- tetragonal Sn2Co (I4/mcm): PBE (remark: doubtful: it includes the strain energy of another functional's geometry) ΔHf -0.04 eV atom⁻¹
- monoclinic Hf2ZrS2Se4 (Cm): PET-MAD-S 1.6+D3(BJ) (machine-learned potential) ΔHf -1.67 eV atom⁻¹